DFT results

1. Fr$_{2}$GeTe$_{3}$O$_{12}$ [R$\bar{3}$m]: r2SCAN + spin-orbit coupling valence-band spin splitting 0.00 meV, coefficient α of the SOC-induced valence-band spin splitting 0.00 eV Å, spin-orbit-induced spin splitting in the conduction band 0.00 meV, CB spin-splitting coefficient α 0.00 eV Å
2. BaHfS3 [R-3]: r2SCAN + spin-orbit coupling valence-band spin splitting 0.00 meV, coefficient α of the SOC-induced valence-band spin splitting 0.00 eV Å, spin-orbit-induced spin splitting in the conduction band 0.00 meV, CB spin-splitting coefficient α 0.00 eV Å
3. Li$_{3}$Pb$_{2}$PaSe$_{6}$ [C2/m]: r2SCAN + spin-orbit coupling valence-band spin splitting 0.00 meV, coefficient α of the SOC-induced valence-band spin splitting 0.00 eV Å, spin-orbit-induced spin splitting in the conduction band 0.00 meV, CB spin-splitting coefficient α 0.00 eV Å
4. Ba$_{2}$PbUO$_{6}$ [Fm$\bar{3}$m]: r2SCAN + spin-orbit coupling valence-band spin splitting 0.00 meV, coefficient α of the SOC-induced valence-band spin splitting 0.00 eV Å, spin-orbit-induced spin splitting in the conduction band 0.00 meV, CB spin-splitting coefficient α 0.00 eV Å
5. SiO$_{2}$ [C222]: r2SCAN + spin-orbit coupling valence-band spin splitting 0.00 meV, spin-orbit-induced spin splitting in the conduction band 0.00 meV
6. Rb$_{3}$Pb$_{2}$SnCl$_{9}$ [P$\bar{3}$m1]: r2SCAN + spin-orbit coupling valence-band spin splitting 0.00 meV, coefficient α of the SOC-induced valence-band spin splitting 0.00 eV Å, spin-orbit split-off energy of the conduction band 1.36 eV, spin-orbit-induced spin splitting in the conduction band 0.00 meV, CB spin-splitting coefficient α 0.00 eV Å
7. Cs$_{3}$AgMg$_{2}$Cl$_{8}$ [P$\bar{3}$m1]: r2SCAN + spin-orbit coupling valence-band spin splitting 0.00 meV, coefficient α of the SOC-induced valence-band spin splitting 0.00 eV Å, spin-orbit-induced spin splitting in the conduction band 0.00 meV, CB spin-splitting coefficient α 0.00 eV Å
8. ScTeCl [Pmmn]: r2SCAN + spin-orbit coupling valence-band spin splitting 0.00 meV, coefficient α of the SOC-induced valence-band spin splitting 0.00 eV Å, spin-orbit-induced spin splitting in the conduction band 0.00 meV, CB spin-splitting coefficient α 0.00 eV Å
9. C$_{12}$H$_{8}$F$_{12}$I$_{2}$N$_{2}$ [P$\bar{1}$]: r2SCAN + spin-orbit coupling valence-band spin splitting 0.00 meV, coefficient α of the SOC-induced valence-band spin splitting 0.00 eV Å, spin-orbit-induced spin splitting in the conduction band 0.00 meV, CB spin-splitting coefficient α 0.00 eV Å
10. Rb$_{2}$Na$_{2}$CeO$_{4}$ [C2/m]: r2SCAN + spin-orbit coupling valence-band spin splitting 0.00 meV, coefficient α of the SOC-induced valence-band spin splitting 0.00 eV Å, spin-orbit-induced spin splitting in the conduction band 0.00 meV, CB spin-splitting coefficient α 0.00 eV Å
11. NaSrBiO$_{3}$ [P2$_{1}$/m]: r2SCAN + spin-orbit coupling valence-band spin splitting 0.00 meV, coefficient α of the SOC-induced valence-band spin splitting 0.00 eV Å, spin-orbit-induced spin splitting in the conduction band 0.00 meV, CB spin-splitting coefficient α 0.00 eV Å
12. CsAsO$_{3}$ [P2$_{1}$/c]: r2SCAN + spin-orbit coupling valence-band spin splitting 0.00 meV, coefficient α of the SOC-induced valence-band spin splitting 0.00 eV Å, spin-orbit-induced spin splitting in the conduction band 0.00 meV, CB spin-splitting coefficient α 0.00 eV Å